Computed values

We ran HSE06 on CaAgYZn in P4mm (remark: doubtful: it includes the strain energy of another functional's geometry) and found that its E_form is -0.29 eV/atom.

When ScGaAl2N4 in P4mm is calculated with LDA (remark: doubtful: it includes the strain energy of another functional's geometry), the E_form is -1.37 eV/atom.

When SrCaAuSb in F-43m is calculated with N12, the E_form is -0.75 eV/atom.

We ran SG4 on InAlSe2 in C2/c and found that its E_form is -0.61 eV/atom.

We ran r2SCAN on Hf2RuCu in P4/mmm and found that its E_form is -0.46 eV/atom.

We ran optB88-vdW on ZnInGaSe2STe in P1 and found that its E_form is -0.64 eV/atom.

When WTiC2 in P31m is calculated with MS0, the E_form is 0.14 eV/atom.

We ran RPA@r²SCAN on Na3IF2 in P-3m1 and found that its E_form is -2.34 eV/atom.

When Zr2InC in R-3m is calculated with MACE-MPA-0 (machine-learned potential), the E_form is -0.73 eV/atom.

When TaPt2 in I4/mmm is calculated with PBEsol, the E_form is -0.75 eV/atom.

We ran r2SCAN on CsTlCu2Br3Cl in P1 and found that its E_form is -1.04 eV/atom.

We ran PBEsol on BeZnTeS in Cm and found that its E_form is -0.60 eV/atom.